Calculated properties

amorphous ZrF4 model, reaction Zr* + 4 F* + Ga(NMe2)3(g) → Zr vacancy + ZrF3(NMe2)(g) + GaF(NMe2)2(g) at a top Zr atom (originally bonded to 6 F), 1.39 nm² surface cell; rev-vdW-DF2//r2SCAN+rVV10 (remark: r2SCAN+rVV10 missed its lab check on which materials etch; one site of one small amorphous model); ΔE_rxn per atom removed (overall reaction) 2.78 eV
MgO (Fm-3m), F_{O}–H_{i} complex, charge +1, spin 1/2, about C3v symmetry, nucleus: Mg with 6 O at 2.08 to 2.12 Å, 3.59 Å from the atom with the most spin, mean of 6 alike; PBEsol on HSE06 geometries (remark: this charge is never the stable one; the isotropic part lacks core polarization); A_iso(²⁵Mg) -1.24 MHz; b(²⁵Mg) = (A∥ − a)/2 -0.20 MHz
an antiparallel bilayer of GaSe-type InS midway between AbbA BaaB and AbbA CbbC stacking, sites lettered from the bottom, anions in capitals; HSE06-D3(BJ) on r2SCAN+rVV10 geometries (remark: not checked against measurements; sensitive to the layer spacing, which this method didn't relax); ΔE relative to AbbA BaaB stacking 25.69 meV per unit cell
wurtzite AlN, Ge_{Al}–Hf_{Al} complex, charge 0, atom: Hf with 4 N at 2.00 to 2.11 Å, part of the defect; HSE06 ΔSCF on r2SCAN geometries (remark: such values missed their lab check, which had only other elements; the frozen core may make Hf's shifts 10 to 20% too large); Hf 4f BE shift referenced to the hafnium-on-aluminum defect with charge +1 -1.00 eV